Calculated properties

r²SCAN predicts that Li8Cd (I4/mmm) has a volume of 19.7 Å³ per atom.
rev-vdW-DF2 gives TiSn3O8 (Immm) a formation energy of -2.12 eV per atom.
r²SCAN predicts that a neutral V_Al center in chalcopyrite AgAlTe₂ (in the aluminum-rich limit) has a formation energy of 3.38 eV.
r2SCAN+D4 gives LuAl₇C₃₂N₁₆H₃₂Br₂₄ (C2) a net magnetic moment of 0.00 μB per atom.
r²SCAN predicts that AgBiO2 (P21/m) has a distance from the electrons' edge to the other spin's of 0.00 eV, an electrons' distance to the next band at their edge of 1.58 eV, a holes' least distance to the next band, among the states near their edge of 0.22 eV, a hole mass in the lightest direction of 1.00 mₑ, a hole mass in the heaviest direction of 5.45 mₑ and a distance from the holes' edge to the other spin's of 0.00 eV.
r2SCAN+U predicts that Zn₂V₃O₈ (P31c) has a volume of 10.6 Å³ per atom.
HSE06 predicts that Mg₂C₃ (Pnnm) has a calculated band gap of 2.43 eV.
HSE06 gives Tl₃HoSe₃ (P2₁/m) (remark: 4f levels left out) a calculated least direct gap of 2.04 eV and a calculated band gap with spin-orbit coupling of 1.12 eV.
PBEsol gives tetragonal YC₂ a density of 4.64 g/cm³, an energy above competing phases of 87 meV/atom and a states at Fermi level of 0.25 per eV per atom. As measured, it has a density of 4.528 g/cm³ (CaC2 type).
HSE06 gives Fe₂B₂O₅ (P-1) a largest atomic moment of 3.43 μB, a magnetisation of 0.00 T and a lead of parallel spins over the best other order of -4 meV per magnetic atom.
r²SCAN predicts that a neutral V_O center in Y₅Nb₂O₁₂ (P-1) (in the oxygen-rich limit) has a formation energy of 6.04 eV.
r2SCAN+rVV10 gives CuAu-ordered Ga₀.₅Al₀.₅As (P-4m2) a volume of 22.6 Å³ per atom.
r²SCAN gives BiPtS (P2₁3) a bulk modulus of 105 GPa.
the study of a defect (r2SCAN+rVV10, along one configuration coordinate) predicts that a Ni_Sb center in ordered Sb₂Se₂.₂₅S₀.₇₅ (P-1) has a width of the defect's emission band at half its height, at 300 K of 0.36 eV and a defect's Huang-Rhys factor of 19.7.
r²SCAN gives the (110) surface of V5GeSi2 (I4/mcm) a surface energy of 2.55 J/m².
r2SCAN+rVV10 predicts that Ni2Te (P-3m1) has an exfoliation energy of 27.9 meV/Å² and an exfoliation energy without the dispersion term of 7.85 meV/Å².
r2SCANh gives ordered Mg₀.₅Hg₀.₄₃₇₅Cd₀.₀₆₂₅SiAs₂ (I-4) a volume of 23.5 Å³ per atom.
r²SCAN gives Ta₄NbRe₃ (Pmmm) a density of 17.25 g/cm³, an energy above competing phases of 24 meV/atom, a cohesive energy of 8.01 eV/atom and a states at Fermi level of 0.38 per eV per atom.
r2SCAN+rVV10 predicts that a (0001) slab of Ti₅CuBi₃ (P6₃/mcm) has a surface energy of 1.41 J/m².
r2SCAN+rVV10 gives Sb₅Se₈ (F-43m) a shear modulus of 4 GPa and a Young's modulus of 12 GPa.
HSE06 gives columbite CaNb₂O₆ a calculated least direct gap of 5.42 eV and a calculated band gap with spin-orbit coupling of 5.33 eV.
r²SCAN predicts that a Niᵢ center in o-Fe₃B has a change of the cell's net moment with one Ni atom added of 1.46 μB.
r²SCAN gives a (30-31) slab of LaPd₃Pt₂ (P6/mmm) a surface energy of 1.46 J/m².
r²SCAN gives ScCu₂Si₂ (I4/mmm) an elongation of the equilibrium shape of 1, a flatness of the equilibrium shape of 1.116, a share of the equilibrium shape on its main form of face of 48 %, a mean surface energy of the equilibrium shape of 1.49 J/m², a formation energy of a 5 nm particle of -0.354 eV per atom and a sphericity of the equilibrium shape of 0.94.